{"compound": "Sc2InAlN4", "space_group": "P4mm", "method": "mBJ", "hole mass (harmonic mean over directions) [m_e]": 0.672}
{"compound": "Cs2POF5", "space_group": "I4mm", "method": "AM05", "remark": "doubtful", "hole mass (harmonic mean over directions) [m_e]": 3.582}
{"compound": "Al2GaScN4", "space_group": "P4mm", "method": "mBJ", "hole mass (harmonic mean over directions) [m_e]": 0.427}
{"compound": "SiSbSe3", "space_group": "R-3", "method": "rVV10", "remark": "doubtful: the gap is so narrow that the bands may be inverted", "hole mass (harmonic mean over directions) [m_e]": 0.213}
{"compound": "SnLa2CaO6", "space_group": "R3", "method": "EV93", "hole mass (harmonic mean over directions) [m_e]": 1.520}
{"compound": "Ga2LiNaS4", "space_group": "I-4", "method": "GAM", "hole mass (harmonic mean over directions) [m_e]": 0.784}
{"compound": "RhBiF6", "space_group": "R-3", "method": "N12", "hole mass (harmonic mean over directions) [m_e]": 3.124}
{"compound": "RhNaSe2", "space_group": "R-3m", "method": "TM", "hole mass (harmonic mean over directions) [m_e]": 1.654}
{"compound": "Li2NaF3", "space_group": "Immm", "method": "r²SCAN+SOC", "remark": "doubtful", "hole mass (harmonic mean over directions) [m_e]": 2.433}
{"compound": "ScSnRbF6", "space_group": "P1", "method": "r2SCAN meta-GGA", "remark": "doubtful", "hole mass (harmonic mean over directions) [m_e]": 2.889, "shear modulus (Hill average) [GPa]": 11.88, "Young's modulus (Hill average) [GPa]": 29.63, "Poisson's ratio (Hill average)": 0.247, "longitudinal speed of sound in a polycrystal [km/s]": 3.001}
{"compound": "ScCsSe2", "space_group": "R3m", "method": "SCAN", "hole mass (harmonic mean over directions) [m_e]": 0.483}
{"compound": "Ag2KCs3P2", "space_group": "Pm", "method": "SOGGA11", "hole mass (harmonic mean over directions) [m_e]": 2.155}